Within DFT-PBEsol, magnesium replacing cobalt (Mg(Co)) in B20 cobalt monosilicide (remark: not checked against measurements) is found to have a relaxation volume of 8.4 Å³, a slope of the defect formation energy versus biaxial strain in the (001) plane (tensile positive) of -154 meV/% and a dE_f/dε (uniaxial stress ∥ [100], tensile ε > 0) of -55 meV/%. Within DFT-PBEsol, a vacancy (V(Rh)) in face-centered cubic rhodium (in the lowest-energy configuration along its migration path) (remark: this method missed its lab check) is found to have a relaxation volume of -4.8 Å³. Within DD-r2SCAN, an interstitial tantalum atom (Ta(i)) in beta-silicon nitride (ground-state structure at each charge state q) (remark: not checked against measurements) is found to have a V_rel (q = +1, E_F = VBM) of 3.8 Å³ and a trace of the relaxation volume tensor for q = +1, E_F at the CBM of 6.0 Å³. Within DD-r2SCAN, the vacancy-aluminum pair (V(O)–Al(La)) in hexagonal lanthanum oxide in P-3m1, No. 164 (ground-state structure at each charge state q) (remark: not checked against measurements) is found to have a relaxation volume of the defect with charge 0 of -1.9 Å³, a strain derivative of the formation energy in charge state 0 under tensile biaxial strain in the (001) plane of 202 meV/%, a strain derivative of the defect formation energy for uniaxial stress along [100] (tensile strain positive), charge state 0, minimum over defect orientations of 36 meV/% and a dE_f/dε for uniaxial stress ∥ [100] (ε > 0 in tension, q = 0, max. over orientations) of 45 meV/%. The vacancy-tin pair (V(Zn)–Sn(Ga)) in IGZO (InGaZnO4) in P2/m, No. 10 (cation-ordered supercell, global-minimum configuration found per charge state) was studied in DFT (r2SCAN) (remark: not checked against measurements), where its V_rel (q = -1, E_F = VBM) equals 5.8 Å³, its trace of the relaxation volume tensor for q = -1, E_F at the CBM equals 2.7 Å³, its strain derivative of the defect formation energy, dE_f/dε, for biaxial tension in the (001) plane, q = -1, E_F at the VBM equals -136 meV/% and its dE_f/dε (uniaxial stress ∥ [100], tensile ε > 0, q = -1, E_F = E_VBM) equals -42 meV/%. O on C's site next to O on C's site in 4H-SiC in P63mc (in its lowest form at each charge) was studied in DD-r2SCAN (remark: not checked against measurements), where its relaxation volume of the defect with charge 0 equals 3.1 Å³, its strain derivative of the formation energy in charge state 0 under tensile biaxial strain in the (001) plane equals -75 meV/%, its strain derivative of the defect formation energy for uniaxial stress along [100] (tensile strain positive), charge state 0, minimum over defect orientations equals -156 meV/% and its dE_f/dε for uniaxial stress ∥ [100] (ε > 0 in tension, q = 0, max. over orientations) equals 73 meV/%. Within DFT (r2SCAN), Co on Al's site in NiAl in Pm-3m is found to have a point-defect relaxation volume from a 216-site supercell calculation of -1.1 Å³, a distance from the point-defect atom to the closest nickel atom of 2.48 Å, a Q_Bader(Co), defect atom of 0.15 e and a local magnetic moment of the Co defect atom, positive when parallel to the cell's total moment of 1.95 μB. Within hybrid DFT (HSE06), an interstitial technetium atom (Tc(i)) in diamond cubic silicon (ground-state structure at each charge state q) is found to have a V_rel (q = -1, E_F = VBM) of -0.1 Å³, a trace of the relaxation volume tensor for q = -1, E_F at the CBM of 2.7 Å³, a strain derivative of the defect formation energy, dE_f/dε, for biaxial tension in the (001) plane, q = -1, E_F at the VBM of 1 meV/% and a dE_f/dε (uniaxial stress ∥ [110], tensile ε > 0, q = -1, E_F = E_VBM) of 1 meV/%. An indium substitutional (In(Co)) in cobalt (Co) in Fm-3m, No. 225 was studied in RPBE (remark: this method missed its lab check), where its relaxation volume equals 9.4 Å³, its slope of the defect formation energy versus biaxial strain in the (111) plane (tensile positive) equals -162 meV/% and its dE_f/dε (uniaxial stress ∥ [100], tensile ε > 0) equals -30 meV/%. An interstitial boron atom (B(i)) in monoclinic hafnium oxide in P2_1/c, No. 14 (in the lowest-energy configuration along its migration path) was studied in hybrid DFT (HSE06) (remark: a rival form or path lies close; not checked against measurements), where its V_rel (q = +3, E_F = VBM) equals 7.1 Å³ and its trace of the relaxation volume tensor for q = +3, E_F at the CBM equals 7.3 Å³. An interstitial hydrogen atom (H(i)) in zinc-blende ZnTe (in the lowest-energy configuration along its migration path) was studied in hybrid DFT (HSE06) (remark: a rival form or path lies close; not checked against measurements), where its V_rel (q = -1, E_F = VBM) equals 4.6 Å³ and its trace of the relaxation volume tensor for q = -1, E_F at the CBM equals -12.9 Å³. Within DFT (r2SCAN), gold replacing scandium (Au(Sc)) in L12 scandium trialuminide (remark: not checked against measurements) is found to have a relaxation volume of 3.1 Å³, a lowest (most negative or least positive) strain derivative of the formation energy among defect orientations, (001) biaxial tension of -37 meV/%, a maximum dE_f/dε over defect orientations for biaxial tensile strain in the (001) plane of -11 meV/%, a lowest slope of formation energy vs. tensile strain among defect orientations, uniaxial stress along [100] of -26 meV/% and a strain sensitivity of the defect formation energy under [100] uniaxial tensile stress, signed maximum over orientations of -5 meV/%. Within DD-r2SCAN, interstitial Ag in alpha-quartz SiO2 in P3221 (in its lowest form at each charge) (remark: a doubtful state; not checked against measurements) is found to have a V_rel (q = -1, E_F = VBM) of 47.9 Å³, a trace of the relaxation volume tensor for q = -1, E_F at the CBM of 27.3 Å³, a strain derivative of the defect formation energy, dE_f/dε, for biaxial tension in the (001) plane, q = -1, E_F at the VBM of -199 meV/%, a minimum ∂E_form/∂ε over orientations, uniaxial tension along [100] with lateral relaxation, charge state -1, Fermi level at E_v of -125 meV/% and an upper limit over orientations of the formation energy vs. tensile strain slope, uniaxial stress along [100], charge -1, Fermi energy at the valence band edge of -22 meV/%. Within DFT (r2SCAN), a gallium substitutional (Ga(Ti)) in alpha-titanium (remark: the same calculation in PBEsol missed its lab check) is found to have a relaxation volume of -3.8 Å³, a slope of the defect formation energy versus biaxial strain in the (001) plane (tensile positive) of 51 meV/% and a dE_f/dε (uniaxial stress ∥ [100], tensile ε > 0) of 16 meV/%. Interstitial Li in β-Ga2O3 in C2/m (in its lowest form at each charge) was studied in hybrid DFT (HSE06) (remark: not checked against measurements), where its V_rel (q = +1, E_F = VBM) equals 5.6 Å³, its trace of the relaxation volume tensor for q = +1, E_F at the CBM equals 13.0 Å³, its strain derivative of the defect formation energy, dE_f/dε, for biaxial tension in the (001) plane, q = +1, E_F at the VBM equals -143 meV/% and its dE_f/dε (uniaxial stress ∥ [100], tensile ε > 0, q = +1, E_F = E_VBM) equals -92 meV/%. Ti on Mo's site in Mo in Im-3m was studied in DFT-PBEsol (remark: this method missed its lab check), where its relaxation volume equals -0.3 Å³, its slope of the defect formation energy versus biaxial strain in the (110) plane (tensile positive) equals 6 meV/% and its dE_f/dε (uniaxial stress ∥ [100], tensile ε > 0) equals 3 meV/%. Within DFT-PBEsol, Ni on Ti's site in rock-salt TiN in Fm-3m (remark: not checked against measurements) is found to have a relaxation volume of 0.8 Å³, a slope of the defect formation energy versus biaxial strain in the (001) plane (tensile positive) of -23 meV/% and a dE_f/dε (uniaxial stress ∥ [100], tensile ε > 0) of -10 meV/%. Within DFT (r2SCAN), an interstitial oxygen atom (O(i)) in purple plague (AuAl2) in Fm-3m, No. 225 is found to have a point-defect relaxation volume from a 192-site supercell calculation of 13.5 Å³, a distance from the point-defect atom to the closest aluminum atom of 1.73 Å and a Q_Bader(O), defect atom of -1.60 e. Within hybrid DFT (HSE06), selenium replacing oxygen (Se(O)) in bixbyite indium oxide in Ia-3, No. 206 (ground-state structure at each charge state q) (remark: not checked against measurements) is found to have a V_rel (q = +2, E_F = VBM) of 18.4 Å³, a trace of the relaxation volume tensor for q = +2, E_F at the CBM of 30.3 Å³, a (dE_f/dε_∥)_min over orientations, (001) biaxial strain, tension positive, q = +2, E_F = E_VBM of -286 meV/%, a maximum dE_f/dε over defect orientations for biaxial tensile strain in the (001) plane, q = +2, E_F at the VBM of -53 meV/%, a minimum ∂E_form/∂ε over orientations, uniaxial tension along [110] with lateral relaxation, charge state +2, Fermi level at E_v of -121 meV/% and an upper limit over orientations of the formation energy vs. tensile strain slope, uniaxial stress along [110], charge +2, Fermi energy at the valence band edge of 11 meV/%. Chromium replacing gallium (Cr(Ga)) in wurtzite gallium nitride in P6_3mc, No. 186 (ground-state structure at each charge state q) was studied in hybrid DFT (HSE06) (remark: not checked against measurements), where its V_rel (q = -1, E_F = VBM) equals 4.3 Å³, its trace of the relaxation volume tensor for q = -1, E_F at the CBM equals -1.8 Å³, its strain derivative of the defect formation energy, dE_f/dε, for biaxial tension in the (001) plane, q = -1, E_F at the VBM equals -92 meV/% and its dE_f/dε (uniaxial stress ∥ [100], tensile ε > 0, q = -1, E_F = E_VBM) equals -31 meV/%. Within DD-r2SCAN, niobium replacing zirconium (Nb(Zr)) in baddeleyite (zirconia) (ground-state structure at each charge state q) (remark: not checked against measurements) is found to have a relaxation volume of the defect with charge 0 of -1.7 Å³. The germanium-carbon pair (Ge(Al)–C(N)) in wurtzite aluminum nitride (ground-state structure at each charge state q) was studied in DFT (r2SCAN) (remark: not checked against measurements), where its V_rel (q = -2, E_F = VBM) equals 12.4 Å³, its trace of the relaxation volume tensor for q = -2, E_F at the CBM equals -1.1 Å³, its strain derivative of the defect formation energy, dE_f/dε, for biaxial tension in the (001) plane, q = -2, E_F at the VBM equals -352 meV/%, its minimum ∂E_form/∂ε over orientations, uniaxial tension along [100] with lateral relaxation, charge state -2, Fermi level at E_v equals -143 meV/% and its upper limit over orientations of the formation energy vs. tensile strain slope, uniaxial stress along [100], charge -2, Fermi energy at the valence band edge equals -117 meV/%. Within DFT (r2SCAN), Bi on Al's site in Al in Fm-3m is found to have a point-defect relaxation volume from a 216-site supercell calculation of 20.2 Å³ and a distance from the point-defect atom to the closest aluminum atom of 2.96 Å. Phosphorus replacing sulfur (P(S)) in zinc-blende ZnS in F-43m, No. 216 (ground-state structure at each charge state q) was studied in DFT (r2SCAN) (remark: not checked against measurements), where its V_rel (q = -1, E_F = VBM) equals 1.5 Å³, its trace of the relaxation volume tensor for q = -1, E_F at the CBM equals -7.8 Å³, its strain derivative of the defect formation energy, dE_f/dε, for biaxial tension in the (001) plane, q = -1, E_F at the VBM equals -6 meV/% and its dE_f/dε (uniaxial stress ∥ [110], tensile ε > 0, q = -1, E_F = E_VBM) equals -3 meV/%.